- SnV2(P2O7)2 (P1): r²SCAN+U hole mass (at 2° from [1−1−1]) 3.8 m_e, hole mass (at 19° from a) 11 m_e, hole mass (at 4° from [1−11]) 30 m_e
- K2EuSi4O10F (P21/m): r²SCAN hole mass (along b) 36 m_e
- monoclinic KTb(CO3)2 (C2/c): r²SCAN hole mass (at 13° from [101]) 2.2 m_e, hole mass (along b) 3.0 m_e, hole mass (at 2° from [10−1]) 14 m_e
- Li4FeW3O12 (P2): r²SCAN+U hole mass (at 20° from the normal to the bc plane) 11 m_e, hole mass (at 20° from c) 23 m_e
- TaAsPCl13 (Cmc21): r²SCAN+rVV10 hole mass (along b) 4.0 m_e, hole mass (along a) 7.2 m_e, hole mass (along c) 13 m_e
- triclinic C16H12N8S2 (P-1): r²SCAN+rVV10 hole mass (along [101]) 3.8 m_e, hole mass (at 10° from [110]) 9.2 m_e
- PCl5 (C2/m): r²SCAN+rVV10 hole mass (along b) 6.3 m_e, hole mass (at 2° from [10−1]) 13 m_e, hole mass (at 23° from the normal to the ab plane) 30 m_e
- Ag2MgP2S6 (C2/c): r²SCAN+rVV10 hole mass (at 4° from the normal to the bc plane) 0.84 m_e, hole mass (along b) 1.3 m_e, hole mass (at 4° from c) 4.8 m_e